Simulation summary

V₂MoO₆ [No. 136], (001)-oriented surface, 12.3 Å thin film | MACE-MPA-0 (machine-learned potential) | specific surface energy: 1.2 J m-2
Cd3HgSeTe3 [Cm], (010) surface, 6.8 Å film | PET-OMAD-S (machine-learned potential) | specific surface energy: 0.3 J m-2